Calculated properties

Crystal	Symmetry	System	Method	Volume per atom [Å³ per atom]
AuSbAsCl	P3m1, no. 156	at 2 GPa	PET-MAD-S 1.6 (machine-learned potential)	22.6